PBEsol gives MgBe$_{3}$Se$_{4}$ (space group P6$_{3}$mc) an electron band mass of 0.47 m_0.